DFT results

crystal & symmetry & case & theory & remark & result \\
\hline
BaHfSe6 & - & isolated sheet & rVV10 & doubtful & mean density of states in a window of roughly ±0.4 eV centred on EF 0.350 states/eV per atom \\
TaSe2 & - & Cl substituting for Se in a sheet, 4.17% Cl & PBEsol & - & mean density of states in a window of roughly ±0.4 eV centred on EF 0.573 states/eV per atom \\
MoN & P63/mmc & neutral Mo vacancy (site 1 of 2), under -0.8% of biaxial strain in the (0001) plane, 32-atom cell & PBEsol & - & mean density of states in a window of roughly ±0.4 eV centred on EF 0.374 states/eV per atom \\
Si5C & I-4m2 & neutral Si vacancy (site 1 of 3), 30-atom cell & RPBE & - & mean density of states in a window of roughly ±0.4 eV centred on EF 0.045 states/eV per atom \\
rock-salt ZrN & Fm-3m, no. 225 & - & r2SCAN & - & mean density of states in a window of roughly ±0.4 eV centred on EF 0.318 states/eV per atom \\
gray tin (Sn) & - & neutral copper interstitial (Cu_i), 32-atom simulation cell & PBE & - & mean density of states in a window of roughly ±0.4 eV centred on EF 0.157 states/eV per atom \\
orthorhombic ordered Ta0.75Nb0.25S2 & Pmm2, no. 25 & selenium dopant on a sulfur site (Se_S) (site 1 of 4), 1 of 16 replaced & PBE+D3(BJ) & doubtful & mean density of states in a window of roughly ±0.4 eV centred on EF 0.621 states/eV per atom \\
rhombohedral AuAg & R-3m, no. 166 & - & optB86b-vdW & - & mean density of states in a window of roughly ±0.4 eV centred on EF 0.277 states/eV per atom \\
tetrataenite (NiFe) & - & copper dopant on a nickel site (Cu_Ni), 12.5% Cu doping & PBEsol & - & mean density of states in a window of roughly ±0.4 eV centred on EF 0.806 states/eV per atom; spin polarization near the Fermi level -34.03 %; net μ_spin per cell 24.85 μB; maximum site-projected spin moment 2.540 μB \\
monoclinic CoNi3Ge2Si2 & Pm, no. 6 & - & LDA & - & mean density of states in a window of roughly ±0.4 eV centred on EF 0.344 states/eV per atom \\
orthorhombic VNbS4 & Cmmm, no. 65 & - & r2SCAN & - & mean density of states in a window of roughly ±0.4 eV centred on EF 0.634 states/eV per atom \\
hexagonal Mo2CrN3 & P-6m2, no. 187 & neutral molybdenum vacancy (V_Mo), 24-atom simulation cell & LDA & - & mean density of states in a window of roughly ±0.4 eV centred on EF 0.581 states/eV per atom \\
trigonal ZrWC & P3m1, no. 156 & neutral tungsten vacancy (V_W), 27-atom simulation cell & PBE & - & mean density of states in a window of roughly ±0.4 eV centred on EF 0.564 states/eV per atom \\
rhombohedral WTi3C4 & R-3m, no. 166 & hafnium dopant on a titanium site (Hf_Ti) (site 2 of 2), 1 of 12 replaced & r2SCAN+SOC & - & mean density of states in a window of roughly ±0.4 eV centred on EF 0.257 states/eV per atom \\
tetragonal CuSnO2 & P4mm, no. 99 & - & PBE+D3(BJ) & doubtful & mean density of states in a window of roughly ±0.4 eV centred on EF 0.424 states/eV per atom \\
ZrVS4 & - & isolated sheet & BLYP & - & mean density of states in a window of roughly ±0.4 eV centred on EF 0.474 states/eV per atom; spin polarization near the Fermi level 81.26 %; maximum site-projected spin moment 1.014 μB \\
orthorhombic ZrTi2VC4 & Pmmm, no. 47 & manganese dopant on a vanadium site (Mn_V), 1 of 4 replaced & revTPSS & - & mean density of states in a window of roughly ±0.4 eV centred on EF 0.292 states/eV per atom; spin polarization near the Fermi level -3.65 %; net μ_spin per cell 2.366 μB; maximum site-projected spin moment 2.444 μB \\
cubic VGe3 & Pm-3n, no. 223 & neutral hydrogen interstitial (H_i), 32-atom simulation cell & PBE & - & mean density of states in a window of roughly ±0.4 eV centred on EF 0.593 states/eV per atom; spin polarization near the Fermi level -17.46 %; net μ_spin per cell 11.91 μB; maximum site-projected spin moment 1.586 μB \\
hexagonal WN & P63mc, no. 186 & boron dopant on a nitrogen site (B_N), 1 of 18 replaced & r2SCAN & - & mean density of states in a window of roughly ±0.4 eV centred on EF 0.529 states/eV per atom \\
orthorhombic Au2PbP2 & Cmcm, no. 63 & - & PBE & - & mean density of states in a window of roughly ±0.4 eV centred on EF 0.333 states/eV per atom \\
TaSiC2 & P63mc & neutral Si-on-C antisite (3-fold site), 32-atom cell & PBE & - & mean density of states in a window of roughly ±0.4 eV centred on EF 0.355 states/eV per atom \\
trigonal ordered HfSTe0.5Se0.5 & P3m1, no. 156 & neutral sulfur vacancy (V_S) (site 2 of 4), 36-atom simulation cell & PBE+D3(BJ) & doubtful & mean density of states in a window of roughly ±0.4 eV centred on EF 0.261 states/eV per atom \\
hexagonal W4Mo3N7 & P-6m2, no. 187 & niobium dopant on a molybdenum site (Nb_Mo) (site 2 of 2), 16.7% Nb doping & BLYP & - & mean density of states in a window of roughly ±0.4 eV centred on EF 0.531 states/eV per atom \\
MnP-type PdGe & Pnma, no. 62 & - & MS2 & - & mean density of states in a window of roughly ±0.4 eV centred on EF 0.280 states/eV per atom \\
damiaoite (PtIn2) & - & neutral platinum antisite on the indium site (Pt_In), 24-atom simulation cell & PBEsol & - & mean density of states in a window of roughly ±0.4 eV centred on EF 0.365 states/eV per atom \\
CoPtRhCuAl8 & Cmmm & - & PBE & - & mean density of states in a window of roughly ±0.4 eV centred on EF 0.422 states/eV per atom \\
infinite-layer SrFeO2 & - & phosphorus dopant on an oxygen site (P_O), 25% P doping & r2SCAN & - & mean density of states in a window of roughly ±0.4 eV centred on EF 0.249 states/eV per atom; spin polarization near the Fermi level 35.65 %; net μ_spin per cell 6.993 μB; maximum site-projected spin moment 3.134 μB \\
monoclinic ordered ReMoS2.5Se1.5 & Pm, no. 6 & - & r2SCAN+rVV10 & - & mean density of states in a window of roughly ±0.4 eV centred on EF 0.401 states/eV per atom \\
Zr2NiAs2 & P63/mmc & - & PBE & - & mean density of states in a window of roughly ±0.4 eV centred on EF 0.247 states/eV per atom \\
trigonal ordered W0.5Mo0.5N & P3m1, no. 156 & neutral nitrogen vacancy (V_N) (next to 1 Mo and 3 W), 36-atom simulation cell & PBEsol & - & mean density of states in a window of roughly ±0.4 eV centred on EF 0.664 states/eV per atom \\
Ta6GaPb & Pm-3 & - & PBE & doubtful & mean density of states in a window of roughly ±0.4 eV centred on EF 1.090 states/eV per atom \\
orthorhombic ordered Si0.5Ge0.5 & Fmmm, no. 69 & - & PBEsol & doubtful & mean density of states in a window of roughly ±0.4 eV centred on EF 0.350 states/eV per atom \\